Calculated properties

With GGA-PBEsol, we obtain for AuAlTe2 (I-42d, tetragonal) a single-crystal elastic constant C33 of 72.21 GPa, a single-crystal elastic constant C44 of 26.93 GPa, a Poisson's ratio (Voigt–Reuss–Hill average) of 0.344, a longitudinal sound velocity vl (polycrystalline) of 3.519 km s⁻¹, a polycrystalline transverse sound velocity of 1.717 km s⁻¹ and an elastic-constant Debye temperature TD of 185.9 K.